DFT results

formula & symmetry & theory & remark & magnetic moment [Bohr magnetons per atom] \\
\hline
Na3VCl6 & P21/c & r2SCAN+rVV10 & - & 0.00 \\
V2Cs5Sb2As2 & C2/m & r2SCAN+rVV10 & the magnetic order is undecided & 0.27 \\
AgLi5S3 & Imm2 & r2SCAN+rVV10 & - & 0.00 \\
Be2Pd2Ni & I4/mmm & r²SCAN & - & 0.00 \\
NiK3F6 & C2/m & r2SCAN+U & the magnetic order is undecided & 0.10 \\
Fe3Si2O8 & P21/c & r²SCAN & - & 0.00 \\
cubic CaSiO3 perovskite & - & r²SCAN & - & 0.00 \\
K2MgHgAs2 & Ibam & HSEsol & - & 0.00 \\
Ni4Th3Sb4 & I-42m & r²SCAN & - & 0.00 \\
EuLi2SiO4 & I-42m & r2SCAN+rVV10 & - & 0.88 \\
Sn2CuCoHf2 & P3m1 & r²SCAN & - & 0.00 \\
Cr2O5 & C2/c & r2SCAN+U & - & 0.29 \\
PtNiMgO4 & Imma & r2SCAN+U & - & 0.00 \\
GaFeNb & Cmcm & r²SCAN & the magnetic order is undecided & 0.00 \\
HoThAsS & P4/mmm & r²SCAN & 4f moments left out & 0.00 \\
NbZr2CrN4 & P4/mmm & r²SCAN & - & 0.40 \\